According to r²SCAN+rVV10//rev-vdW-DF2, the reaction Ru(acac)3(g) + 15/2 H2(g) → Ru(s) + 6 CO(g) + 9 CH4(g) (acac: acetylacetonate) (remark: this method missed its lab check, putting depositions too far uphill) has an electronic energy of reaction of -0.49 eV, a ΔrG at 200 °C, pi = 1 bar for every gas of -5.52 eV, a ΔrG at 300 °C, pi = 1 bar for every gas of -6.64 eV and a ΔrG at 400 °C, pi = 1 bar for every gas of -7.72 eV.

According to RPBE//rev-vdW-DF2, the reaction 2 Ni(Me-amd)2(g) + 1/2 Si2H6(g) → Ni2Si(s) + 4 CH3NC(CH3)NCH2(g) + 7/2 H2(g) (Me-amd: N,N'-dimethylacetamidinate) (remark: this method missed its lab check, putting depositions too far uphill) has an electronic energy of reaction of 1.34 eV, a ΔrG at 200 °C, pi = 1 bar for every gas of -2.61 eV, a ΔrG at 300 °C, pi = 1 bar for every gas of -3.29 eV and a ΔrG at 400 °C, pi = 1 bar for every gas of -3.98 eV.

At the rev-vdW-DF2 level, the reaction Rh(acac)3(g) + 9 HCOOH(g) → Rh(s) + 24 CO(g) + 39/2 H2(g) (acac: acetylacetonate) (remark: this method missed its lab check, putting depositions too far uphill) shows an electronic energy of reaction of 31.61 eV, a ΔrG at 200 °C, pi = 1 bar for every gas of 3.84 eV, a ΔrG at 300 °C, pi = 1 bar for every gas of -0.84 eV and a ΔrG at 400 °C, pi = 1 bar for every gas of -5.54 eV.

According to optB88-vdW//rev-vdW-DF2, the reaction Ni(iPr-amd)2(g) + 2 SiH2I2(g) → NiSi2(s) + 2 CH3CH(CH3)NCCH2(g) + 2 CH3CN(g) + C2H2(g) + 4 H2(g) + 4 HI(g) (iPr-amd: N,N'-diisopropylacetamidinate) (remark: this method missed its lab check, putting depositions too far uphill) has an electronic energy of reaction of 10.13 eV, a ΔrG at 200 °C, pi = 1 bar for every gas of 1.64 eV, a ΔrG at 300 °C, pi = 1 bar for every gas of 0.18 eV and a ΔrG at 400 °C, pi = 1 bar for every gas of -1.29 eV.

At the r²SCAN+rVV10//rev-vdW-DF2 level, the reaction MoO2(acac)2(g) + 4/3 O3(g) → Mo(s) + 10 CO(g) + 7 H2(g) (acac: acetylacetonate) (remark: this method missed its lab check, putting depositions too far uphill) shows an electronic energy of reaction of 6.59 eV, a ΔrG at 200 °C, pi = 1 bar for every gas of -5.41 eV, a ΔrG at 300 °C, pi = 1 bar for every gas of -7.51 eV and a ΔrG at 400 °C, pi = 1 bar for every gas of -9.60 eV.

At the optB88-vdW//rev-vdW-DF2 level, the reaction Co(iPr-dad)2(g) + 2 SiH3N(CH3)2(g) → CoSi2(s) + 2 HN(CH3)2(g) + 10/3 CH3CCH(g) + 2 CH3CN(g) + C2H4(g) + 19/3 H2(g) + N2(g) (iPr-dad: 1,4-diisopropyl-1,4-diazabutadiene) (remark: this method missed its lab check, putting depositions too far uphill) shows an electronic energy of reaction of 9.86 eV, a ΔrG at 200 °C, pi = 1 bar for every gas of -0.58 eV, a ΔrG at 300 °C, pi = 1 bar for every gas of -2.44 eV and a ΔrG at 400 °C, pi = 1 bar for every gas of -4.30 eV.

According to r²SCAN+rVV10//rev-vdW-DF2, the reaction Ir(EtCp)(cod)(g) + 9/4 CH3OH(g) → Ir(s) + 15/2 C2H4(g) + 9/4 CO(g) (cod: 1,5-cyclooctadiene) (remark: this method missed its lab check, putting depositions too far uphill) has an electronic energy of reaction of 6.38 eV, a ΔrG at 200 °C, pi = 1 bar for every gas of 0.37 eV, a ΔrG at 300 °C, pi = 1 bar for every gas of -0.74 eV and a ΔrG at 400 °C, pi = 1 bar for every gas of -1.84 eV.

According to optB88-vdW//rev-vdW-DF2, the reaction Cu(hfac)2(g) + 2 Al(C2H5)3(g) → CuAl2(s) + 3/2 CF3CHCHC(CF3)O(g) + 6 C2H4(g) + HCHO(g) + 3/2 CO(g) + 3 HF(g) (hfac: hexafluoroacetylacetonate) (remark: this method missed its lab check, putting depositions too far uphill) has an electronic energy of reaction of 5.33 eV, a ΔrG at 200 °C, pi = 1 bar for every gas of -2.50 eV, a ΔrG at 300 °C, pi = 1 bar for every gas of -3.98 eV and a ΔrG at 400 °C, pi = 1 bar for every gas of -5.46 eV.

According to optB88-vdW//rev-vdW-DF2, the reaction 3 RhCl(PF3)2(g) + 11/2 SiH3N(CH3)2(g) → Rh3Si4(s) + 6 PF3(g) + 11/2 CH3NCH2(g) + 3/2 SiCl2(g) + 11 H2(g) (remark: this method missed its lab check, putting depositions too far uphill) has an electronic energy of reaction of 2.50 eV, a ΔrG at 200 °C, pi = 1 bar for every gas of -8.66 eV, a ΔrG at 300 °C, pi = 1 bar for every gas of -10.63 eV and a ΔrG at 400 °C, pi = 1 bar for every gas of -12.60 eV.

According to r²SCAN+rVV10//rev-vdW-DF2, the reaction MoO2Br2(g) + 5 SiH2I2(g) → MoSi2(s) + SiBr2(g) + 2 SiO(g) + 5 H2(g) + 10 I(g) (remark: this method missed its lab check, putting depositions too far uphill) has an electronic energy of reaction of 20.13 eV, a ΔrG at 200 °C, pi = 1 bar for every gas of 13.85 eV, a ΔrG at 300 °C, pi = 1 bar for every gas of 12.59 eV and a ΔrG at 400 °C, pi = 1 bar for every gas of 11.32 eV.

According to optB88-vdW//rev-vdW-DF2, the reaction TaCl5(g) + 9 SiH3Cl(g) → TaSi2(s) + 7 SiH2Cl2(g) + 13/2 H2(g) (remark: this method missed its lab check, putting depositions too far uphill) has an electronic energy of reaction of -1.51 eV, a ΔrG at 200 °C, pi = 1 bar for every gas of -3.25 eV, a ΔrG at 300 °C, pi = 1 bar for every gas of -3.58 eV and a ΔrG at 400 °C, pi = 1 bar for every gas of -3.92 eV.

At the rev-vdW-DF2 level, the reaction 5 Al(N(CH3)2)3(g) + TiCpCl3(g) → TiAl2(s) + 3 AlCl(g) + 15 CH3NCH2(g) + 5/2 C2H2(g) + 15/2 H2(g) (remark: this method missed its lab check, putting depositions too far uphill) shows an electronic energy of reaction of 31.70 eV, a ΔrG at 200 °C, pi = 1 bar for every gas of 12.62 eV, a ΔrG at 300 °C, pi = 1 bar for every gas of 9.28 eV and a ΔrG at 400 °C, pi = 1 bar for every gas of 5.91 eV.

According to RPBE//rev-vdW-DF2, the reaction 2 RuCl4(g) + 7 SiH4(g) → Ru2Si3(s) + 4 SiCl2(g) + 14 H2(g) (remark: this method missed its lab check, putting depositions too far uphill) has an electronic energy of reaction of -6.77 eV, a ΔrG at 200 °C, pi = 1 bar for every gas of -12.23 eV, a ΔrG at 300 °C, pi = 1 bar for every gas of -13.25 eV and a ΔrG at 400 °C, pi = 1 bar for every gas of -14.29 eV.

According to rev-vdW-DF2, the reaction 3 IrCl(CO)3(g) + 13/2 SiH4(g) → Ir3Si5(s) + 3/2 SiCl2(g) + 9 CO(g) + 13 H2(g) (remark: this method missed its lab check, putting depositions too far uphill) has an electronic energy of reaction of -0.31 eV, a ΔrG at 200 °C, pi = 1 bar for every gas of -9.15 eV, a ΔrG at 300 °C, pi = 1 bar for every gas of -10.80 eV and a ΔrG at 400 °C, pi = 1 bar for every gas of -12.47 eV.

According to RPBE//rev-vdW-DF2, the reaction CoCp2(g) + AlH(CH3)2(g) → CoAl(s) + 4 CH3CCH(g) + 1/2 H2(g) (remark: this method missed its lab check, putting depositions too far uphill) has an electronic energy of reaction of 3.36 eV, a ΔrG at 200 °C, pi = 1 bar for every gas of 1.35 eV, a ΔrG at 300 °C, pi = 1 bar for every gas of 0.96 eV and a ΔrG at 400 °C, pi = 1 bar for every gas of 0.58 eV.

At the rev-vdW-DF2 level, the reaction WOCl4(g) + 7 SiHCl3(g) → WSi2(s) + 4 SiCl4(g) + SiCl3OH(g) + 6 HCl(g) (remark: this method missed its lab check, putting depositions too far uphill) shows an electronic energy of reaction of 1.00 eV, a ΔrG at 200 °C, pi = 1 bar for every gas of -0.45 eV, a ΔrG at 300 °C, pi = 1 bar for every gas of -0.75 eV and a ΔrG at 400 °C, pi = 1 bar for every gas of -1.05 eV.